{"compound": "Sc2GaN3", "space_group": "C2/m", "method": "r2SCAN", "formation energy per atom [eV/atom]": -1.5}